DFT results

hybrid DFT (HSE06) predicts that the Mo₈Ti(100) surface (C2/m, no. 12) (6.0-Å-thick slab) has a work function of 3.98 eV. DFT (r2SCAN) predicts that the Al₂Sc₆O(111) surface (Fm-3m, no. 225) (20.2-Å-thick slab) has a work function of 3.88 eV. HSEsol gives the Ni₂YGe(10-10) surface (P6₃/mmc, no. 194) (7.0-Å-thick slab) a work function of 3.44 eV. DFT (PBEsol) predicts that a (11-20) surface slab of ZnMn₂C (ca. 8 Å thick, in the ordered crystal's own setting, outermost Mn sites occupied by Cu) has a work function of 4.56 eV. vdW-DF-C09 predicts that the Rh₆VMg₅(010) surface (Cmmm, no. 65) (19.4-Å-thick slab) has a work function of 3.73 eV. BEEF-vdW gives the (010) surface of Ca3Ni2Sn4 (C2/m) (9.1 Å film) a work function of 4.01 eV. BEEF-vdW predicts that the Co₅V₂Ta(100) surface (I4/mmm, no. 139) (7.2-Å-thick slab) has a work function of 4.66 eV. DFT (PBEsol) predicts that the (001) surface of Ti3MoC3 (Cmcm) (4.3 Å film) has a work function of 3.99 eV. hybrid DFT (HSE06) predicts that the Rh₂FeTi₃(110) surface (P4/mmm, no. 123) (4.1-Å-thick slab) has a work function of 4.23 eV. hybrid DFT (HSE06) gives the Zr₄CSb₂As(11-20) surface (P-3m1, no. 164) (5.4-Å-thick slab) a work function of 3.98 eV. BEEF-vdW predicts that the CuPd₃(0001) surface (P6₃/mmc, no. 194) (11.1-Å-thick slab) has a work function of 5.35 eV. HSE12+SOC predicts that the PtCoZr₄(101) surface (P4/mcc, no. 124) (8.3-Å-thick slab) has a work function of 3.58 eV. DFT (PBEsol) gives the PdZr₂H₂(100) surface (I4/mmm, no. 139) (4.7-Å-thick slab) a work function of 4.07 eV. DFT (PBEsol) predicts that the (110) surface of Ti3RuPd4 (P4/mmm) (9.0 Å film) has a work function of 4.55 eV. hybrid DFT (HSE06) predicts that the Au₂MgCa(110) surface (P4/mmm, no. 123) (7.2-Å-thick slab) has a work function of 3.22 eV. DFT (r2SCAN) gives a (110) surface slab of Pd₅Sc₄Ca (ca. 9 Å thick, in the ordered crystal's own setting, outermost Ca sites occupied by Ba) a work function of 2.96 eV. DFT (r2SCAN) predicts that the FeBa₃Sb₂O₆(10-10) surface (P-3m1, no. 164) (10.0-Å-thick slab) (remark: not the ground state) has a work function of 2.83 eV. HSE12 gives the NiTa₂Ge(001) surface (P2₁/m, no. 11) (13.1-Å-thick slab) a work function of 3.94 eV. DFT (PBEsol) predicts that the (101) surface of CaIr2Zn4 (I4/mmm) (4.1 Å film) has a work function of 4.59 eV. HISS predicts that the Ni₅Pt₆Mn(001) surface (P2/m, no. 10) (6.5-Å-thick slab) (remark: doubtful: the cells may be in different spin or electronic states, so their differences needn't come from the stated change) has a work function of 4.76 eV. TASK predicts that Br substituting for Se (next to 3 Bi) in a sheet of Ge2Bi2Se5 (5% Br) (remark: doubtful: the cells may differ in a second way, such as a distortion that only some of them made, so their differences needn't come from the stated change) has a work function of 3.78 eV. HSE12s predicts that the (010) surface of Cs2ZnSi (Cmcm) (19.4 Å film) has a work function of 2.07 eV. DFT (r2SCAN) predicts that the In₄Au₃Sb₂(010) surface (Immm, no. 71) (7.0-Å-thick slab) (remark: doubtful: the cell's symmetry or starting geometry may have kept it from a lower structure) has a work function of 4.31 eV. DFT (PBEsol) predicts that the ZnAgAuPt(110) surface (P4mm, no. 99) (8.1-Å-thick slab) has a work function of 4.84 eV.